## V$_{14}$PdIr (No. 221)
mBEEF results
energy relative to the composition-weighted average of V$_{7}$Ir and V$_{7}$Pd in their Im-3m forms: -10.46 meV/atom